According to SevenNet-0 (machine-learned potential), Cs2AgPbBrCl5 (I4) (remark: doubtful: the cells may differ in a second way, such as a distortion that only some of them made, so their differences needn't come from the stated change) has a mixing energy relative to Cs₂AgPbCl₆ and Cs₂AgPbBr₆ in the I4/m structure of -0.211 meV per atom.
At the PBEsol level, orthorhombic Cs₂AgPbBr₃Cl₃ (Fmm2) (remark: doubtful: the cell and its end members may not have kept one structure) shows a mixing energy relative to Cs₂AgPbCl₆ and Cs₂AgPbBr₆ in the I4/m structure of 4.099 meV per atom.